First-principles data

La5Zn2Sn in I4/mcm | r²SCAN | D(E) averaged from about 0.4 eV below to about 0.4 eV above E_F: 1.091 states/eV per atom
Ti2PdAg in Fm-3m | PBEsol | magnetic moment: 0.09 Bohr magnetons per atom